| Formula | Space group | System | Functional | Remark | Result |
|---|---|---|---|---|---|
| Cs2BaCd2Te4 | C2/m, No. 12 | - | r2SCAN | - | lattice parameter a 18.38 Å; lattice parameter b 4.804 Å; cell parameter along the c axis 9.241 Å; ρ 4.935 g/cm^3; average nearest-neighbor distance 3.142 Å; conventional unit cell angle β 110.1 degrees |
| FeRhNi2 | I4/mmm | (100) surface, 8.9 Å film | HSE06 | - | WF 4.37 eV |
| HfNbPtS6 | P3m1, No. 156 | neutral Pt antisite on the Nb site (Pt_Nb), 36-atom cell, chemical potentials of the pure elements | rMS-RPBEl | doubtful: it includes the strain energy of another functional's geometry | defect formation enthalpy ΔHf 2.61 eV |
| Ga2SSeTe | Cm, No. 8 | Cl incorporated on the S sublattice (Cl_S), 1 in every 6 substituted | r2SCAN | - | lattice parameter a 12.80 Å; lattice parameter b 4.047 Å; cell parameter along the c axis 5.747 Å; ⟨dNN⟩ (dopant site, 3-fold coordination) 2.605 Å; change in cell volume per atom 2.208 % |
| HfMoSi | P-62m | - | PET-OMAD-S (machine-learned potential) | - | mean atomic volume 16.1 Å3/atom |
| LiLuS2 | R-3m, No. 166 | As incorporated on the S sublattice (As_S), 1 in every 14 substituted | LDA | doubtful: the moment doesn't fit the electron count, so bands are partly filled on this k-mesh | total magnetic moment per cell 0.549 μ_B; maximum site-projected spin moment 0.144 μ_B |
| TiPdIn | P-62m, No. 189 | - | HSE06 | - | electronic DOS in a window of about ±0.2 eV centered on the Fermi energy 0.255 states/eV per atom; spin polarisation in the vicinity of the Fermi level 14.99 %; maximum site-projected spin moment 0.677 μ_B |
| TaMoC2 | P4/mmm, No. 123 | - | LDA | - | electronic DOS in a window of about ±0.4 eV centered on the Fermi energy 0.465 states/eV per atom |
| Y3Cu4Zn2 | C2/m | (010) surface, 8.5 Å film | r2SCAN | - | electronic DOS in a window of about ±0.2 eV centered on the Fermi energy 0.643 states/eV per atom |
| Y6AsSb5 (010) surface | C2/m, No. 12 | 6.4 Å thick layer | PBEsol | - | WF 4.07 eV |
| Sc4NS (010) surface | C2/m, No. 12 | 6.7 Å thick layer | r2SCAN | - | WF 3.10 eV |
| MgZn2N2 (10-11) surface | P-3m1, No. 164 | 10.2 Å thick layer | HSEsol | doubtful: it includes the strain energy of another functional's geometry | E_surf 1.25 J/m^2 |
| BaAg2Te2 | Pnma | (010) surface, 9.2 Å film | HSE06 | - | electron affinity (EA) 2.81 eV |
| CaCu2As2 | P4/nmm, No. 129 | - | PBEsol | - | electronic DOS in a window of about ±0.2 eV centered on the Fermi energy 0.268 states/eV per atom; Voigt–Reuss–Hill shear modulus 35.01 GPa; Hill-averaged Young's modulus 93.11 GPa; single-crystal elastic constant C11 123.3 GPa; single-crystal elastic constant C12 74.92 GPa; single-crystal elastic constant C13 69.48 GPa |
| Zr2VSe6 | - | neutral V-on-Zr antisite in a sheet, 36-atom cell | PBEsol | - | electronic DOS in a window of about ±0.4 eV centered on the Fermi energy 0.460 states/eV per atom; spin polarisation in the vicinity of the Fermi level 63.64 %; total magnetic moment per cell 5.446 μ_B; maximum site-projected spin moment 1.155 μ_B |
| 3R-Lu2CCl2 | - | freestanding sheet, 2-layer | rev-vdW-DF2 | - | theoretical electronic band gap 0.89 eV |